Calculated properties

mercury cadmium beryllium telluride (HgCd₂BeTe₄) (I-42m) by r²SCAN+rVV10 => net magnetization 0.00 Bohr magnetons per atom
orthorhombic NiMnSi by r²SCAN => modulus of rigidity 89 GPa, Young modulus 224 GPa
zirconium tungsten boride (ZrWB₃) (Cmcm) by r²SCAN => formation energy per atom -0.20 eV atom⁻¹
SbSe₂ (C2/m) by a learned potential, on a structure that the potential relaxed and DFT didn't => equilibrium volume V_0 from ML force field relaxation only (no DFT relaxation) 25.74 Å3/atom, E_f (MLIP energy and geometry, not DFT-relaxed) -0.216 eV atom⁻¹, MLP-predicted formation energy with respect to competing phases for a structure relaxed by the MLP only, without DFT 22 meV per atom